Relaxed structures from a DFT study of these cases:
- the reaction O(surface) + 2 HCl(g) → 2 Cl(surface) + H2O(g) on a rearranged form of bare monoclinic HfO2(001), after replacing 0.9 O per nm² by 2 Cl each
- the reaction O(surface) + Cl2(g) → 2 Cl(surface) + 1/2 O2(g) on a rearranged form of bare monoclinic HfO2(001), after replacing 0.9 O per nm² by 2 Cl each
- the reaction O(surface) + 2 HCl(g) → 2 Cl(surface) + H2O(g) on a rearranged form of bare monoclinic HfO2(001), after replacing 2.8 O per nm² by 2 Cl each
- the reaction O(surface) + Cl2(g) → 2 Cl(surface) + 1/2 O2(g) on a rearranged form of bare monoclinic HfO2(001), after replacing 2.8 O per nm² by 2 Cl each
- the removal of one surface atom as HfCl4(g) on a rearranged form of bare monoclinic HfO2(001), after replacing 2.8 O per nm² by 2 Cl each
- the reaction O(surface) + 2 HCl(g) → 2 Cl(surface) + H2O(g) on a rearranged form of bare monoclinic HfO2(001), after replacing 5.7 O per nm² by 2 Cl each
- the reaction O(surface) + Cl2(g) → 2 Cl(surface) + 1/2 O2(g) on a rearranged form of bare monoclinic HfO2(001), after replacing 5.7 O per nm² by 2 Cl each
- the removal of one surface atom as HfCl4(g) on a rearranged form of bare monoclinic HfO2(001), after replacing 5.7 O per nm² by 2 Cl each

They can include metastable forms and reference structures, such as a clean host or a free molecule. Learned potentials proposed many of the starting structures, and made any amorphous part.

The surface at one coverage (Cl2Hf32O63), relaxed in r2SCAN+rVV10 with the first 24 atoms held:
97
Lattice="10.179 0 0 0 10.3684 0 0 0 29" pbc="T T F"
O 4.043 3.686 2
O 9.132 3.686 2
O 4.043 8.87 2
O 9.132 8.87 2
O 1.29 1.035 2.263
O 6.38 1.035 2.263
O 1.29 6.219 2.263
O 6.38 6.219 2.263
Hf 2.806 4.949 2.895
Hf 7.896 4.949 2.895
Hf 2.806 10.133 2.895
Hf 7.896 10.133 2.895
Hf 0.106 2.399 3.099
Hf 5.196 2.399 3.099
Hf 0.106 7.583 3.099
Hf 5.196 7.583 3.099
O 1.55 3.67 3.667
O 6.64 3.67 3.667
O 1.55 8.854 3.667
O 6.64 8.854 3.667
O 3.633 1.3 3.998
O 8.723 1.3 3.998
O 3.633 6.484 3.998
O 8.723 6.484 3.998
O 3.923 3.958 4.589
O 9.018 3.969 4.588
O 9.017 9.148 4.594
O 3.933 9.152 4.556
O 0.877 1.587 4.997
O 5.966 1.595 4.99
O 0.876 6.771 4.978
O 5.965 6.776 4.974
Hf 2.482 7.978 5.446
Hf 2.463 2.813 5.48
Hf 7.561 2.804 5.464
Hf 7.562 7.979 5.471
Hf 4.745 0.224 5.809
Hf 9.839 0.222 5.834
Hf 4.758 5.407 5.81
Hf 9.829 5.425 5.816
O 1.214 4.169 6.309
O 6.32 4.15 6.301
O 1.208 9.309 6.322
O 6.329 9.357 6.287
O 8.28 1.305 6.735
O 3.2 6.47 6.697
O 8.275 6.465 6.701
O 3.174 1.292 6.75
O 3.615 9.023 7.08
O 3.562 3.822 7.192
O 8.666 3.836 7.188
O 8.702 9.038 7.199
O 5.592 6.2 7.608
O 0.447 1.001 7.683
O 5.515 0.98 7.674
O 0.491 6.246 7.656
Hf 2.059 4.958 8.096
Hf 7.144 4.962 8.091
Hf 2.09 10.114 8.082
Hf 7.144 10.132 8.104
Hf 4.399 7.63 8.412
Hf 4.269 2.329 8.514
Hf 9.376 2.367 8.475
Hf 9.545 7.665 8.511
O 5.777 3.683 8.94
O 6.023 8.728 8.943
O 0.689 3.7 8.969
O 0.879 8.871 9.078
O 2.921 6.458 9.292
O 8.006 6.504 9.308
O 2.666 1.245 9.407
O 7.806 1.302 9.351
O 3.368 9.071 9.647
O 3.071 3.91 9.841
O 8.162 3.945 9.858
O 8.296 9.155 9.889
O 5.325 6.713 10.248
O 5.051 1.562 10.333
O 0.005 1.562 10.391
O 0.189 6.841 10.381
Hf 6.967 7.74 10.713
Hf 1.477 2.891 10.827
Hf 6.508 2.86 10.786
Hf 1.972 7.846 10.765
Hf 4.085 5.337 10.939
Hf 9.175 5.371 10.969
Hf 3.502 0.322 11.145
Hf 8.737 0.453 11.116
O 0.363 4.194 11.771
O 5.449 4.169 11.762
O 7.839 6.434 11.911
O 2.865 6.462 11.915
O 2.19 9.414 11.888
O 7.625 1.746 11.986
O 2.658 1.863 11.999
Cl 5.631 9.399 12.149
Cl 9.246 9.252 12.84

The surface at one coverage (Cl6Hf32O61), relaxed in r2SCAN+rVV10 with the first 24 atoms held:
99
Lattice="10.179 0 0 0 10.3684 0 0 0 29" pbc="T T F"
O 4.043 3.686 2
O 9.132 3.686 2
O 4.043 8.87 2
O 9.132 8.87 2
O 1.29 1.035 2.263
O 6.38 1.035 2.263
O 1.29 6.219 2.263
O 6.38 6.219 2.263
Hf 2.806 4.949 2.895
Hf 7.896 4.949 2.895
Hf 2.806 10.133 2.895
Hf 7.896 10.133 2.895
Hf 0.106 2.399 3.099
Hf 5.196 2.399 3.099
Hf 0.106 7.583 3.099
Hf 5.196 7.583 3.099
O 1.55 3.67 3.667
O 6.64 3.67 3.667
O 1.55 8.854 3.667
O 6.64 8.854 3.667
O 3.633 1.3 3.998
O 8.723 1.3 3.998
O 3.633 6.484 3.998
O 8.723 6.484 3.998
O 9.022 9.151 4.548
O 3.941 3.972 4.565
O 9.024 3.973 4.582
O 3.934 9.144 4.576
O 0.859 1.615 5.011
O 5.965 1.59 4.996
O 0.859 6.795 5.013
O 5.955 6.787 5.004
Hf 2.482 2.801 5.443
Hf 7.579 2.799 5.463
Hf 2.482 7.984 5.461
Hf 7.573 7.988 5.453
Hf 4.762 0.21 5.825
Hf 9.832 0.203 5.807
Hf 4.756 5.402 5.821
Hf 9.843 5.407 5.845
O 1.276 4.213 6.248
O 6.352 4.2 6.25
O 6.313 9.31 6.313
O 1.261 9.376 6.254
O 3.168 1.282 6.719
O 8.271 1.264 6.721
O 3.184 6.473 6.759
O 8.246 6.473 6.77
O 3.619 3.828 7.119
O 8.715 9.01 7.081
O 8.713 3.786 7.16
O 3.584 9 7.159
O 0.408 0.915 7.711
O 5.512 0.97 7.654
O 0.419 6.13 7.717
O 5.532 6.159 7.724
Hf 2.074 4.974 8.049
Hf 7.187 4.919 8.082
Hf 2.049 10.131 8.062
Hf 7.211 10.158 8.081
Hf 4.316 2.372 8.414
Hf 9.402 2.317 8.531
Hf 4.347 7.589 8.495
Hf 9.261 7.564 8.509
O 0.927 3.495 8.836
O 5.994 3.469 8.826
O 0.792 8.72 8.88
O 5.717 9.023 9.001
O 2.781 1.299 9.327
O 7.741 1.371 9.292
O 7.89 6.293 9.443
O 2.832 6.451 9.446
O 8.117 8.966 9.589
O 8.358 3.844 9.746
O 3.287 3.963 9.722
O 3.097 9.139 9.792
O 5.058 1.673 10.434
O 10.144 6.779 10.356
O 5.209 6.946 10.371
O 0.027 1.706 10.502
Hf 6.79 2.701 10.631
Hf 1.583 7.865 10.565
Hf 1.67 2.949 10.71
Hf 6.524 8.421 10.797
Hf 3.761 0.281 10.998
Hf 4.195 5.298 10.99
Hf 8.993 5.273 11.031
O 5.852 4.389 11.224
O 0.537 4.396 11.375
O 5.162 9.487 11.726
O 0.801 9.114 11.848
O 2.169 1.176 11.889
Cl 7.818 0.248 12.148
Hf 0.203 0.524 12.145
Cl 2.989 6.992 12.517
Cl 7.782 6.971 12.539
Cl 8.152 3.464 12.709
Cl 3.222 3.765 12.721
Cl 0.213 1.124 14.411

The surface at one coverage (Cl12Hf32O58), relaxed in r2SCAN+rVV10 with the first 24 atoms held:
102
Lattice="10.179 0 0 0 10.3684 0 0 0 29" pbc="T T F"
O 4.043 3.686 2
O 9.132 3.686 2
O 4.043 8.87 2
O 9.132 8.87 2
O 1.29 1.035 2.263
O 6.38 1.035 2.263
O 1.29 6.219 2.263
O 6.38 6.219 2.263
Hf 2.806 4.949 2.895
Hf 7.896 4.949 2.895
Hf 2.806 10.133 2.895
Hf 7.896 10.133 2.895
Hf 0.106 2.399 3.099
Hf 5.196 2.399 3.099
Hf 0.106 7.583 3.099
Hf 5.196 7.583 3.099
O 1.55 3.67 3.667
O 6.64 3.67 3.667
O 1.55 8.854 3.667
O 6.64 8.854 3.667
O 3.633 1.3 3.998
O 8.723 1.3 3.998
O 3.633 6.484 3.998
O 8.723 6.484 3.998
O 3.933 3.962 4.576
O 9.027 3.966 4.559
O 3.931 9.15 4.558
O 9.038 9.152 4.563
O 0.894 1.57 4.977
O 5.953 1.607 4.997
O 0.866 6.772 5.003
O 5.958 6.782 5.011
Hf 7.577 2.79 5.449
Hf 7.585 7.978 5.442
Hf 2.485 2.792 5.456
Hf 2.482 7.977 5.45
Hf 4.752 0.211 5.813
Hf 9.875 0.209 5.835
Hf 4.774 5.386 5.845
Hf 9.834 5.388 5.815
O 6.359 9.387 6.221
O 1.226 4.147 6.292
O 6.356 4.156 6.292
O 1.225 9.307 6.345
O 8.281 1.27 6.742
O 3.162 6.449 6.729
O 8.286 6.447 6.719
O 3.168 1.272 6.785
O 3.588 3.792 7.125
O 8.725 3.809 7.112
O 3.583 8.989 7.087
O 8.702 8.974 7.105
O 5.522 0.95 7.662
O 0.481 1.036 7.652
O 5.489 6.092 7.716
O 0.459 6.169 7.724
Hf 7.172 10.129 8.037
Hf 2.075 4.932 8.052
Hf 7.202 4.933 8.107
Hf 2.094 10.13 8.132
Hf 4.266 7.577 8.45
Hf 4.255 2.324 8.479
Hf 9.363 2.374 8.479
Hf 9.409 7.572 8.456
O 5.991 8.659 8.764
O 5.853 3.571 8.924
O 0.792 3.61 9.012
O 0.666 9.031 9.047
O 7.797 1.276 9.347
O 2.776 6.4 9.339
O 7.795 6.534 9.261
O 2.671 1.337 9.509
O 8.305 9.101 9.644
O 3.473 9.256 9.612
O 8.239 3.805 9.661
O 3.264 3.862 9.704
O 5.132 1.513 10.262
O 0.07 1.429 10.365
O 5.042 6.89 10.364
Hf 6.82 2.655 10.461
Hf 6.795 7.859 10.485
Hf 1.601 2.782 10.668
Hf 9.888 9.854 10.768
Hf 3.643 5.491 10.9
Cl 9.998 7.109 11.017
Hf 4.098 0.021 11.111
O 5.936 9.538 11.357
O 1.886 4.679 11.614
Cl 5.66 4.433 11.952
Cl 1.74 9.627 12.149
O 8.647 9.779 12.264
Cl 3.203 2.079 12.471
Cl 7.006 1.874 12.922
Cl 10.067 3.159 12.856
Cl 6.975 7.245 12.966
Cl 3.234 6.689 13.113
Hf 6.978 9.751 13.231
Hf 1.301 5.069 13.496
Cl 4.482 9.882 13.729
Cl 10.019 6.592 14.436
Cl 2.398 4.041 15.237
Cl 7.567 9.719 15.49
